Computed values

When Zr$_{3}$IrRh$_{2}$Zn$_{3}$(10$\bar{1}$0) (No. 189) (12.6 Å film) is calculated with r2SCAN meta-GGA, the DOS within ~0.2 eV of E$_{F}$ is 0.726 states/eV per atom. When the $\mathrm{Ta_{Zr}}$ defect (site 3 of 3) in Hf$_{3}$Zr$_{5}$N$_{8}$ (No. 166) (1 in 10) is calculated with r2SCAN meta-GGA, the lattice parameter along the a axis is 6.432 angstrom, the unit cell dimension c is 15.79 angstrom, the average nearest-neighbor distance at the 6-coordinate dopant site is 2.276 angstrom and the change in average atomic volume is -0.851 %. When Sr2RuCoSi2 (P-4m2) is calculated with DFT (PBEsol), the mean atomic volume is 22.9 Å3/atom. We ran r2SCAN meta-GGA on Te substituting for Cl (site 4 of 4) in Li3CuCl4 (R3m) (1 in 16) and found that its ΔE$_{sub}$ is 3.42 eV. We ran RPA@r2SCAN on BaSbP$_{2}$ (No. 12) and found that its formation energy from the elements is -0.70 eV atom⁻¹. We ran HSE06 hybrid DFT on Se substituting for S in Rb2Zn3S4 (Ibam) (1 in 16) and found that its calculated largest gap near E$_{F}$ is 3.674 eV and its calculated energy gap between occupied and unoccupied states is 3.674 eV. When a (11$\bar{2}$0) surface slab of FrCrSe$_{2}$ (about 8 Å thick (on the ordered crystal's own axes)) is calculated with HSE06 hybrid DFT, the calculated E$_{g}$ is 1.14 eV. We ran HISS on the (11-20) surface of FeCN2 (P63/mmc) (4.6 Å film) (remark: not the ground state) and found that its highest spin moment of any atom is 3.499 Bohr magnetons.